r2SCAN+rVV10 predicts that AuSnTe (space group #29) has a heat of formation of -0.18 eV per atom.